## Ga₂Al₂PSb₃ [P1], P1-ordered, unlike-pair fraction 42%
HSE06 results
energy relative to the C2 order: 9.591 meV/atom